When cubic Co2Si3P (#224) is calculated with DFT-r2SCAN, the calculated Eg is 0.00 eV.
When the (1 0 0) surface of tetragonal ZnTiN2 (zinc titanium nitride) (#115) is calculated with DFT-r2SCAN, the γ_surf is 1.88 J/m2.
We ran DFT-r2SCAN on hexagonal RbSnP (#186) and found that its formation energy from the elements is -0.43 eV/atom.
When triclinic CaGe38TcTe8Se32 (#1) is calculated with DFT-r2SCAN, the density ρ is 5.23 g/cm^3, the energy relative to the most stable decomposition products is 105 meV atom⁻¹, the atomisation energy per atom is 3.35 eV/atom and the DOS at EF is 0.00 per eV per atom.
When BaHf6N9 (P-1) is calculated with DFT-r2SCAN, the bulk elastic modulus is 113 GPa.
We ran r²SCAN+rVV10 on monoclinic Cs6OTe (#11) and found that its density ρ is 3.62 g/cm^3, its energy relative to the most stable decomposition products is 47 meV atom⁻¹, its atomisation energy per atom is 2.17 eV/atom and its DOS at EF is 0.36 per eV per atom.
We ran DFT-r2SCAN on orthorhombic Zr3AuGa (#31) and found that its density ρ is 8.82 g/cm^3, its energy relative to the most stable decomposition products is 44 meV atom⁻¹, its atomisation energy per atom is 5.19 eV/atom and its DOS at EF is 1.03 per eV per atom.
We ran DFT-r2SCAN on orthorhombic Pt3Cd7 (#44) and found that its average volume per atom is 22.1 Å³ per atom.
We ran DFT-r2SCAN on trigonal Mg6Ti2N (#164) and found that its average volume per atom is 18.6 Å³ per atom.
When the (1 1 0) surface of cubic K4Na4Tl3InAl4F24 (#215) is calculated with band alignment in G0W0 (on r²SCAN's bands) (remark: about 1.4 eV less on a face of like energy), the IP (G0W0, most stable surface) is 7.64 eV and the G0W0 electron affinity of the most stable surface is -0.09 eV.
We ran r²SCAN+rVV10 on the (2-1-13) surface of rhombohedral PtTe8 (#148) and found that its γ_surf is 0.30 J/m2.
We ran DFT-r2SCAN on the neutral Ni vacancy in rhombohedral Ni9Al6Si10 (#166) (Ni-rich) and found that its formation energy is 1.28 eV.
When orthorhombic Zn2TaN3 (#36) is calculated with DFT-r2SCAN, the average volume per atom is 12.6 Å³ per atom.
We ran DFT-r2SCAN on hexagonal HfTi3 (#194) and found that its total magnetic moment per atom is 0.00 Bohr magnetons per atom.
We ran DFT-r2SCAN on the (20-21) surface of hexagonal Y2AgSi3 (#191) and found that its electron work function is 3.91 eV.
We ran r²SCAN+rVV10 on monoclinic Zn4ScTe6 (#12) and found that its highest magnetic moment on any atom is 0.14 Bohr magnetons, its saturation magnetization is 0.00 T and its lowest energy among non-FM spin configurations, referenced to FM is -13.9 meV per magnetic atom.
When F on the S site in monoclinic GeSiS3 (#14) is calculated with the study of a defect in HSE06 (with r²SCAN+rVV10's lattice and size correction), the HSE06 defect acceptor level above the VBM is 2.12 eV, the HSE06 energy separation between the deepest defect level and the nearest band edge is 0.78 eV and the ionisation energy of the F donor (E_CBM − ED) from HSE06 is 0.78 eV.
We ran DFT-r2SCAN on hexagonal RbTi3N4 (#194) and found that its modulus of rigidity is 110 GPa and its Young modulus is 274 GPa.
When triclinic Ba3PtO4 (#2) is calculated with DFT-HSE06, the calculated Eg is 2.02 eV.
When rhombohedral RbPb12MoS14 (#148) is calculated with r²SCAN+rVV10 (remark: the magnetic order is undecided), the highest magnetic moment on any atom is 2.06 Bohr magnetons, the saturation magnetization is 0.05 T and the lowest energy among non-FM spin configurations, referenced to FM is 1 meV per magnetic atom.
When the (001) surface of BiCuS (Pnma) (slab: large) is calculated with DFT-r2SCAN (remark: relaxed again to an a axis 8% longer than its try's), the H adsorption energy (r2SCAN) is -0.11 eV, the Cl adsorption energy (r2SCAN) is -0.98 eV and the r²SCAN adsorption energy difference ΔE_H* − ΔE_Cl* is 0.87 eV.
When tetragonal Sr10GaGe5 (#97) is calculated with DFT-r2SCAN, the density ρ is 4.07 g/cm^3, the atomisation energy per atom is 3.12 eV/atom and the DOS at EF is 0.574 per eV per atom.
We ran r²SCAN+rVV10 on the (0001) surface of hexagonal Au3In (#194) and found that its electron work function is 4.85 eV.
We ran DFT-r2SCAN on Nb10ZnAl4 (I4/m) and found that its average volume per atom is 17.3 Å³ per atom.
When cubic Sr2Pa2O7 (#227) is calculated with SCAN, the density ρ is 6.88 g/cm^3.
We ran r²SCAN0 on Na2Ca3(BN2)2(CN2) (P42/nnm) and found that its calculated smallest valence-to-conduction band separation at the same k-point is 4.19 eV, its density ρ is 2.48 g/cm^3 and its energy relative to the most stable decomposition products is 24 meV atom⁻¹.
We ran r²SCAN+rVV10 on rhombohedral CdIn4Sb4Se (#160) and found that its formation energy from the elements is -0.29 eV/atom.
When Cd3ZnSe4 (P-43m) is calculated with r²SCAN+rVV10, the formation energy from the elements is -0.74 eV/atom.
When rhombohedral WSi2N4 (#160) is calculated with DD-r²SCANH with spin-orbit coupling, the Eg^dir − Eg (DD-r2SCANH) is 0.15 eV.
When the (0001) surface of rhombohedral Sr3Ge2Te6 (#167) is calculated with DFT-r2SCAN, the γ_surf is 0.26 J/m2.
When tetragonal GeSi2Te4S2 (#122) is calculated with DFT-r2SCAN, the formation energy from the elements is -0.25 eV/atom.
When EuAg7GaSn3Te4Se8 (P1) is calculated with r²SCAN+rVV10 (remark: the magnetic order is undecided), the highest magnetic moment on any atom is 6.79 Bohr magnetons, the saturation magnetization is 0.12 T and the lowest energy among non-FM spin configurations, referenced to FM is 0.0 meV per magnetic atom.